A Co_Si center in β-SiC (3C polytype, charge -1, spin 2, about D2d symmetry, nucleus: C with 4 Si at 1.88 to 1.89 Å, 3.61 Å from the atom with the most spin, mean of 8 alike) was studied in hybrid DFT (HSE06), where its principal ¹³C hyperfine value (smallest in size) equals 0.23 MHz, its principal ¹³C hyperfine value (middle in size) equals -0.57 MHz, its principal ¹³C hyperfine value (largest in size) equals -0.70 MHz and its core-polarization part of the isotropic ¹³C hyperfine coupling equals -0.08 MHz. An In atom (neighbours O at 2.09, 2.12, 2.22 and 2.31 Å; H at 1.75 Å; nearest metal In at 3.13 Å; 1.75 Å from the defect) at an O vacancy holding two H (charge +2; as one H on metal and a hydroxyl; the missing O was bonded to 3 In and 1 Zn; nearest metals Zn at 1.7 Å, In at 2.0 Å, In at 2.6 Å, In at 3.0 Å and In at 3.6 Å) in amorphous indium zinc oxide with an atomic In:Zn ratio of 1:3 was studied in LAK on r2SCAN geometries (remark: such values missed their lab check, which had only other elements; a learned potential made the glass), where its quadrupole coupling C_Q of ¹¹⁵In equals -257 MHz and its field-gradient asymmetry η equals 0.78. Fe on Nb's site in NbSi2 (P6222) was studied in PBEsol on r2SCAN geometries, where its magnetic moment of Fe equals 0 μB. Within RPBE//rev-vdW-DF2, NiCl2* → NiCl* + Cl* on H-precovered, Si-terminated NiSi2(111) (7.8 H/nm²) (lateral cell area: 1.15 nm²) (remark: the layer rearranges into a higher form than its reference, and a lower one may exist; it may split as it lands) is found to have an activation barrier from the adsorbed reactant of 0.49 eV. The band of the rock of CH3 bonded to O (mixed with the O-C stretch of CH3 bonded to O; 5 modes per cell) at the reacting site after the step O-H* + O-Hf(OMe)3* → (O)2Hf(OMe)2* + MeOH (earlier: Hf(OMe)4 monomer binds at O-H and loses OMe as MeOH) on amorphous SiO2 with 4.1 OH per nm² (1.5 nm² cell) was studied in rev-vdW-DF2 (remark: such values missed their lab check in r2SCAN+rVV10; one small patch, and a learned potential made the glass; the product may have lower forms), where its harmonic wavenumber (intensity-weighted mean) equals 1145 cm-1. Within HSE06 on r2SCAN geometries, an In atom (bonded to 5 O; to 6 O without the defect; 2.44 Å from the defect) at an O vacancy (charge +2; the missing O was bonded to 2 In and 2 Zn; nearest metals In at 2.4 Å, In at 2.4 Å, Zn at 2.6 Å, Zn at 3.4 Å and Zn at 3.5 Å) in amorphous InGaZnO_x (In/Ga/Zn molar ratio 2/1/3) (remark: such values missed their lab check, which had only other elements; a learned potential made the glass) is found to have a quadrupole coupling C_Q of ¹¹⁵In of 251 MHz. A Zn atom (bonded to 4 O; 3.97 Å from the defect) at an O vacancy holding one H (charge +1; as H on metal; the missing O was bonded to 2 In and 2 Zn; nearest metals Zn at 1.9 Å, Zn at 1.9 Å, In at 2.1 Å, In at 2.5 Å and Zn at 3.7 Å) in amorphous InGaZnO_x (In/Ga/Zn molar ratio 3/1/1) was studied in DFT (r2SCAN) (remark: such values missed their lab check; a learned potential made the glass), where its quadrupole coupling C_Q of ⁶⁷Zn equals 18.8 MHz and its field-gradient asymmetry η equals 0.69. Ca on Al's site next to interstitial H in α-Al2O3 (R-3c) (charge -1, spin 1/2, about C1 symmetry, nucleus: Ca with 6 O at 2.07 to 2.29 Å, part of the defect, 2.71 Å from the atom with the most spin) was studied in r2SCAN on HSE06 geometries (remark: this charge is never the stable one), where its quadrupole coupling eQVzz/h of ⁴³Ca equals -4.05 MHz and its net spin on the atom (in its Voronoi cell) equals -0.002 electrons. Within RPBE, HfAu3 (Pmmn) (a < b setting) (remark: not checked against measurements) is found to have a Fermi surface area summed over both spins of 21.2 Å⁻², a mean Fermi velocity of 6.04 ×10⁵ m/s and a density of states at the Fermi level of 0.438 states/(eV atom). NH2 adsorbed on bare zinc-blende ZnS(110) (coverage 0.82 per nm², intact) was studied in rev-vdW-DF2//r2SCAN+rVV10 (remark: the same calculation in r2SCAN+rVV10 missed its lab check), where its adsorption energy (negative if bound) equals -1.21 eV. Within DFT (r2SCAN), Ti substituted at Ni sites of the NiAl(110)/wurtzite AlN(000-1) coincidence interface, N-terminated on the AlN side (1 solute per 0.93 nm², 8:11 surface unit cell match, twist angle 12.4°, AlN strain 3.7% and -2.7%) (remark: this method missed its lab check; an idealized interface, with no sites tried inside the AlN; the conductor would break within itself first) is found to have a Rice-Wang change in the work of separation per solute atom (negative if embrittling) (solute on the NiAl fracture surface) of -0.60 eV and a change in the work of separation per area (solute on the NiAl fracture surface) of -0.10 J/m². Within DFT (r2SCAN), an In atom (bonded to 6 O; 3.05 Å from the defect) at an O vacancy (charge +2; the missing O was bonded to 4 Zn; nearest metals Zn at 1.7 Å, Zn at 2.4 Å, Zn at 2.7 Å, Zn at 2.9 Å and In at 3.1 Å) in amorphous indium zinc oxide with an atomic In:Zn ratio of 1:5 (remark: such values missed their lab check, which had only other elements; a learned potential made the glass; includes a lasting rearrangement of the glass) is found to have a quadrupole coupling C_Q of ¹¹⁵In of 119 MHz and a field-gradient asymmetry η of 0.71. A Zn atom (bonded to 4 O; 3.72 Å from the defect) at an O vacancy holding one H (charge -1; as H on metal; the missing O was bonded to 2 Ga and 2 Zn; nearest metals Zn at 1.3 Å, Ga at 1.9 Å, Ga at 2.4 Å, Zn at 2.5 Å and Zn at 2.9 Å) in amorphous InGaZnO_x (In/Ga/Zn molar ratio 1/1/4) was studied in LAK on r2SCAN geometries (remark: such values missed their lab check; a learned potential made the glass; metals trap two of the electrons, and in HSE06 such forms are almost never as stable as charge +1), where its quadrupole coupling C_Q of ⁶⁷Zn equals 23.2 MHz. the reaction [Cr(H2O)6]³⁺ + I⁻ ⇌ [CrI(H2O)5]²⁺ + H2O in aqueous solution was studied in LC-ωPBE-D3(BJ)/SMD//B3LYP-D4 with no outer waters (remark: the same calculation in ωB97M-V/SMD missed its lab check; the method's mean absolute error on like measurements is 10.4 log units), where its log10 of the binding constant at 25 °C equals 4.7. Within hybrid DFT (HSE06), a Se_O center in c-In2O3 (charge +1, spin 1/2, about C1 symmetry, nucleus: O with 4 In at 2.22 to 2.49 Å and 1 Se at 2.36 Å, 2.36 Å from the atom with the most spin) (remark: this charge is never the stable one) is found to have an isotropic ¹⁷O hyperfine coupling a of -114 MHz, an axial ¹⁷O hyperfine coupling b (A∥ = a + 2b) of -57.7 MHz, a quadrupole coupling eQVzz/h of ¹⁷O of -4.92 MHz, a field-gradient asymmetry η of 0.07, a net spin on the atom (in its Voronoi cell) of 0.356 electrons and a net s spin on the atom (in its PAW sphere) of 0.016 electrons. an O vacancy near the interface of the (001) face of monoclinic ZrO2 on amorphous SiO2 (in monoclinic ZrO2, 0.8 Å from interface 2, at a 2-Zr coordinated site) was studied in hybrid DFT (HSE06) (remark: one site in one model), where its net spin moment (charge state -2) equals 0.00 μB, its shortest distance across the vacancy, Zr-Zr (charge state -2) equals 3.06 Å and its largest Hirshfeld spin of one atom, on Zr (charge state -2) equals 0.21 μB. Within ωB97X-D3(BJ), the reactant complex of the gas-phase abstraction Pt(CH3)2(cod) + NH2 → Pt(CH2)(CH3)(cod) + NH3 (doublet; cod: 1,5-cyclooctadiene) is found to have a C-H distance (bond that the reaction breaks) of 1.10 Å, a C-H Mayer bond order (bond that the reaction breaks) of 0.93, a N-H distance (bond that the reaction forms) of 2.88 Å and a N-H Mayer bond order (bond that the reaction forms) of 0.00. Within DFT (r2SCAN), an O atom (bonded to 1 In, 2 Ga and 1 Zn; 3.15 Å from the defect) at interstitial H (charge -1; as H on metal; nearest metals In at 1.8 Å, In at 2.1 Å, In at 2.8 Å, Ga at 3.1 Å and In at 3.2 Å) in amorphous In-Ga-Zn oxide (In:Ga:Zn = 2:1:1) (remark: such values missed their lab check; a learned potential made the glass; usually not the lowest form at this charge) is found to have a quadrupole coupling C_Q of ¹⁷O of 2.86 MHz and a field-gradient asymmetry η of 0.61. Within r2SCAN on HSE06 geometries, the (F_O + Ge_Y) complex in cubic Y2O3 (Ia-3) (charge -1, spin 1/2, on the Y site with 6 O at a mean 2.28 Å, about C1 symmetry, nucleus: F with 3 Y at 2.20 to 2.38 Å, part of the defect, 2.93 Å from the atom with the most spin) is found to have a net spin on the atom (in its Voronoi cell) of 0.002 electrons. AlI3_ads + CuI_ads → AlI4_ads + Cu_ads on mixed Al/Cu-terminated η2-CuAl(001) (b < c < a) was studied in harmonic transition-state theory on r2SCAN+rVV10//rev-vdW-DF2 (remark: the same calculation in rev-vdW-DF2 missed its lab check on barriers; only an estimate, as no saddle converged; further bonds break past the saddle), where its log10 of the forward rate constant in s⁻¹ (200 °C, per site at unit coverages) equals -0.6, its log10 of the forward rate constant in s⁻¹ (300 °C, per site at unit coverages) equals 1.8, its log10 of the forward rate constant in s⁻¹ (400 °C, per site at unit coverages) equals 3.4 and its log10 of the backward rate constant in s⁻¹ (300 °C, per site at unit coverages) equals 7.4. Within hybrid DFT (HSE06), an O atom (bonded to 2 Zr at 2.06 to 2.22 Å and 2 Hf at 2.11 to 2.38 Å; 2.7 Å from the defect's centre; 2.9 Å into the orthorhombic Hf0.5Zr0.5O2 from the interface) at an O vacancy (charge +2; 4.5 Å into the orthorhombic Hf0.5Zr0.5O2 from the interface) in a stack of o-phase Hf0.5Zr0.5O2(100) on an amorphous SiO2 layer (remark: one small model of the interface; the alloy is an ordered stand-in) is found to have an intrinsic-atomic-orbital (IAO) charge of O (ground state) of -0.79 e. Within HISS, a Ga vacancy near the interface of Al2O3 on Ga-terminated GaAs(001) (3.2 Å into the GaAs from interface 1, the upper cation-terminated (001) face of GaAs against Al2O3, at a site bonded to 4 As) (remark: one site in one model; shallow levels aren't counted; includes a wider rearrangement of the stack; the defect moves or rebonds away from this site) is found to have a stable charge with the Fermi level at the VBM of GaAs of 3 e and a stable charge with the Fermi level at the CBM of GaAs of -3 e. Within r2SCAN+rVV10, the band of the rock of CH3 bonded to Ru and Si (mixed with the rock of CH3 bonded to Si; the 3rd highest in wavenumber of 3 such; 3 modes per cell) at the reacting site before the step Cl* + SiMe3* → SiMe3Cl (earlier: SiMe3Cl dissociates at its bond to Cl) on Ru(0001) with no preadsorbed species (A_cell = 1.0 nm²) (remark: not checked against measurements) is found to have an infrared intensity (per cell, field normal to the surface) of 1.9 km/mol. Within HSE06 + one-dimensional multiphonon theory, the (Li_Ga + H_i) complex in beta-Ga2O3 (C2/m) (4-coordinate Ga site, mean Ga–O bond length 1.84 Å, spin-only moments 1 μB (charge 0) and 0 μB (charge -1)) (remark: the carrier changes its orbital on the way; other routes probably dominate; such values missed their lab check badly, and real capture can be far faster) is found to have a direct multiphonon capture cross-section at 300 K (electron capture at charge 0) of 9.9e-23 cm², a direct multiphonon capture cross-section at 150 K (electron capture at charge 0) of 1.5e-23 cm², a direct multiphonon capture cross-section at 450 K (electron capture at charge 0) of 5.6e-22 cm², a direct multiphonon capture coefficient at 300 K (electron capture at charge 0) of 2.2e-15 cm³/s and an activation energy of the capture cross-section near 300 K (electron capture at charge 0) of 0.10 eV. wurtzite ZnO with Ce on 4.17% of the cation sites and compensating vacancies on 4.17% of the cation sites (stress-free, one quasi-random Zn44Ce2O48 cell) was studied in r2SCAN+rVV10, where its mean Bader charge of Zn equals 1.29 e, its mean Bader charge of Ce equals 2.35 e and its mean Bader charge of O equals -1.28 e. Within DFT-LDA, an α-In2Se3-type monolayer of Al2SSe2 (S-Al-Se-Al-Se from the bottom) (the polar form is the one with its fourfold metal below, in the reversed form with its fourfold metal above, on the polar form's lattice) (remark: not checked against measurements) is found to have an energy relative to the polar form of 54.00 meV per 5-atom cell and an electrostatic potential step (vacuum above minus below) of 1.989 V. Within optB86b-vdW, an antiparallel bilayer of CaI2 sliding from AbC AcB to AbC BaC stacking (sites lettered from the bottom, anions in capitals) (remark: the same calculation in r2SCAN+rVV10 missed its lab check; sensitive to the choice of valence shells) is found to have a width of a shear domain wall (Frenkel-Kontorova model) of 2.86 nm. Within binary-encounter-Bethe (BEB) theory on G0W0 levels//ωB97X-D3(BJ), gaseous RhMe(CO)2 (name: dicarbonyl(methyl)rhodium) (remark: not checked against measurements) is found to have a total electron-impact ionization cross section at 70 eV of 16.0 Å², a total electron-impact ionization cross section at 100 eV of 15.9 Å², a total electron-impact ionization cross section at 200 eV of 13.1 Å², a total electron-impact ionization cross section at 500 eV of 7.99 Å² and a total electron-impact ionization cross section at 1000 eV of 4.91 Å². Within PBE0-D3(BJ)/SMD//B3LYP-D4, the aqueous cleavage of the Si-N bond of Si(OPO(OH)2)(OH)2-NHSiH3 (a cluster model of nitride in phosphoric acid) by water (helped by NH3) (3 added explicit waters, c(etchant) = 1 mol/L, along the associative path) (remark: this method missed its lab check) is found to have a Gibbs energy of the reactant complex relative to the separated reactants (25 °C) of -67.1 kJ/mol, a Gibbs energy of the first transition state relative to the separated reactants (Si-O forms and H transfer, 25 °C) of -10.1 kJ/mol, a Gibbs energy of the intermediate relative to the separated reactants (adduct, 25 °C) of -50.1 kJ/mol, a Gibbs energy of the second transition state relative to the separated reactants (Si-N breaks, 25 °C) of -43.6 kJ/mol and a Gibbs energy of the product complex relative to the separated reactants (25 °C) of -94.4 kJ/mol. gaseous ReH (name: rhenium monohydride) was studied in G0W0@ωB97X-D3(BJ)//ωB97X-D3(BJ) (remark: not checked against measurements), where its binding energy of occupied level 1 (counted from the highest, with levels of like energy grouped) equals 6.8 eV, its binding energy of occupied level 2 (counted from the highest, with levels of like energy grouped) equals 9.0 eV, its binding energy of occupied level 3 (counted from the highest, with levels of like energy grouped) equals 9.6 eV, its binding energy of occupied level 4 (counted from the highest, with levels of like energy grouped) equals 9.9 eV, its binding energy of occupied level 5 (counted from the highest, with levels of like energy grouped) equals 12.1 eV and its binding energy of occupied level 6 (counted from the highest, with levels of like energy grouped) equals 12.7 eV. The etch step *Zr + *OH + HF(g) + HF(g) → *Zr-F + HF(g) + H2O(g) (HF turning OH into H2O, with a second HF as the proton's relay) on hydroxylated monoclinic ZrO2(001) with 7.5 bridging OH per nm² (1.07 nm² slab model) was studied in r2SCAN+rVV10, where its zero-point correction to the co-adsorption energy of both molecules before reaction equals 0.14 eV and its zero-point correction to the reaction energy (from the separated reactants to the separated products) equals 0.01 eV. An O atom (bonded to 4 In; 2.69 Å from the defect) at an O vacancy holding one H (charge -1; as H on metal; the missing O was bonded to 4 In; nearest metals In at 2.0 Å, In at 2.4 Å, Zn at 2.6 Å, In at 2.8 Å and In at 2.8 Å) in amorphous In-Ga-Zn oxide (In:Ga:Zn = 10:1:1) was studied in HSE06 on r2SCAN geometries (remark: such values missed their lab check; a learned potential made the glass; it may ionize in a larger cell; metals trap two of the electrons, and in HSE06 such forms are almost never as stable as charge +1; includes a lasting rearrangement of the glass; the sign means little, as η is near 1), where its quadrupole coupling C_Q of ¹⁷O equals -2.08 MHz.